Task: estimate the r2SCAN+rVV10 result for AlO(OH) [R3m].
Answer: E_hull (compound itself excluded from the hull) 28 meV per atom

Q: What does DFT-r2SCAN give for Zr2Cu [I4/mcm]?
A: The E_hull (compound itself excluded from the hull) is 18 meV per atom and the DOS(EF) is 1.30 per eV per atom.

Task: estimate the r2SCAN+rVV10 result for CsSiPTe [C2].
Answer: E_hull (compound itself excluded from the hull) 121 meV per atom

Q: What does DFT-r2SCAN give for CsGaF3 [P-3m1]?
A: The E_hull (compound itself excluded from the hull) is 69 meV per atom.

Task: estimate the DFT-r2SCAN result for YB3O6 [P1].
Answer: E_hull (compound itself excluded from the hull) 35 meV per atom

Q: What does r2SCAN+rVV10 give for YTe5 [P4/nmm]?
A: The E_hull (compound itself excluded from the hull) is 50 meV per atom and the DOS(EF) is 0.38 per eV per atom.

Task: estimate the DFT-r2SCAN result for Li6MgO4 [R-3m].
Answer: E_hull (compound itself excluded from the hull) 20 meV per atom

Task: estimate the DFT-r2SCAN result for Li3PdHF2 [R3m].
Answer: E_hull (compound itself excluded from the hull) 67 meV per atom and DOS(EF) 0.09 per eV per atom